crystal & space group & system & functional & calculated band gap [eV] \\
\hline
HfAuCu4 & F-43m & +1% biaxial strain in the (001) plane & mBEEF & 0.0 \\
tetragonal RbO4Cl & I-42m, no. 121 & on the lattice of KO4Cl & hybrid DFT (HSE06) & 8.0 \\
tetragonal magnesium lithium tin telluride MgLi2SnTe4 & I-4, no. 82 & at 1 GPa & DFT-PBEsol & 1.1 \\
rhombohedral cesium copper bismuth chloride CsCu2BiCl6 & R-3, no. 148 & -3% uniaxial strain along [0001], other dimensions held & RS-DDH & 4.6 \\
monoclinic CaGaAlSe2S2 & P21, no. 4 & +1.6% biaxial strain in the (010) plane & DFT-PBEsol & 1.2 \\
Ge2TeSe4S2 & C2 & on the lattice of Sn2TeSe4S2 & DFT (r2SCAN) & 0.2 \\
tetragonal Zr-Nb compound Zr4Nb3 & I4/mmm, no. 139 & - & hybrid DFT (HSE06) & 0.0 \\
Ta2RhCu & P4/mmm & - & hybrid DFT (HSE06) & 0.0 \\